Computed values

Q: What does DFT-PBEsol give for Al2BP2As (I-4m2, #119)?
A: The transverse speed of sound in a polycrystal is 4.138 km/s and the elastic Debye temperature is 523.0 K.

Q: What does r2SCAN+D3(BJ) give for a 2D slab of SnGeBi4Se8 (Cm, #8) (1-layer slab) (remark: doubtful)?
A: The electron affinity is 5.7 eV.

Task: estimate the DFT-PBEsol result for the (10-10) Sc6PtTe2 surface (P-62m, #189) (6.7 Å thin film).
Answer: work function 3.4 eV

Task: estimate the DFT-PBEsol result for Zr2TiCo3Cu6 (Fmmm).
Answer: longitudinal speed of sound in a polycrystal 5.409 km/s, transverse speed of sound in a polycrystal 2.590 km/s and elastic Debye temperature 371.3 K

Q: What does r2SCAN+D4 give for the (11-20) surface of MgCd2Hg2Te5 (R3m) (6.9 Å film)?
A: The ionization potential is 5.4 eV.

Task: estimate the rVV10 result for P substituting for Te in UAsTe (P4/nmm) (1 in 8) (remark: doubtful: it includes the strain energy of another functional's geometry).
Answer: substitution energy 0.3 eV

Q: What does DFT-PBEsol give for La substituting for Sr in SrCuIn3 (I4mm) (1 in 5)?
A: The substitution energy is -0.4 eV.

Q: What does MACE-MPA-0 (machine-learned potential) give for Al5P2AsSb2 (R3m, #160) (remark: without LO-TO splitting)?
A: The highest zone-center phonon frequency is 422 cm⁻¹.

Q: What does DFT-r2SCAN give for W substituting for Fe in LiLa2FeO6 (R-3) (1 in 4) (remark: not the ground state)?
A: The net spin moment of the cell is 8 μB.

Task: estimate the DFT-PBEsol result for the (110) ThPo2Br2 surface (C2/m, #12) (11.8 Å thin film) (remark: doubtful).
Answer: density of states within about 0.2 eV of the Fermi level 0.287 states/eV per atom

Task: estimate the DFT-HSE06 result for In substituting for Ru in B20 RuGe (P213) (1 in 16) (remark: doubtful: it includes the strain energy of another functional's geometry).
Answer: substitution energy 2.6 eV

Q: What does HSE12 give for a sheet of WMo4S10 (Cm) (1 layer)?
A: The ionization potential is 6.5 eV.

Q: What does PET-OMAD-S (machine-learned potential) give for Rh3BSn (I4/mcm, #140)?
A: The elastic constant C44 is 42.28 GPa, the Poisson's ratio (Hill average) is 0.371, the longitudinal speed of sound in a polycrystal is 5.206 km/s, the transverse speed of sound in a polycrystal is 2.354 km/s and the elastic Debye temperature is 330.5 K.

Q: What does DFT-PBEsol give for Y2ScAg (P4/mmm, #123)?
A: The lowest optical phonon at the zone centre (negative if imaginary) is 91.74 cm⁻¹.

Q: What does r2SCAN+rVV10 give for a neutral Al vacancy (site 3 of 3) in Al3PAs2 (C2) (48-atom cell, from the pure elements) (remark: doubtful: it includes the strain energy of another functional's geometry)?
A: The formation energy is 5.0 eV.

Q: What does DFT-r2SCAN give for substitutional Cr on the vanadium site (Cr_V) in Ta2Nb3VC3 (P3m1, #156) (on 1 of 4 sublattice sites)?
A: The substitution energy is 1.2 eV.